Calculated properties

Crystal	Symmetry	Case	Functional	Result
Mo2Pt	C2/m	-	r2SCAN meta-GGA	ΔE_f -0.14 eV atom⁻¹
Y11GaW12O48	No. 8	-	r²SCAN+U	density 7.36 g/cm³; energy above the convex hull of competing phases 71 meV per atom
(0001)-oriented Ni4SiTe7 surface	No. 156	no spin	r2SCAN meta-GGA	surface energy 0.12 J/m^2
MgIn3As3Te	No. 160	-	r²SCAN+rVV10	density 5.10 g/cm³; energy above the convex hull of competing phases 64 meV per atom; cohesive energy 3.14 eV atom⁻¹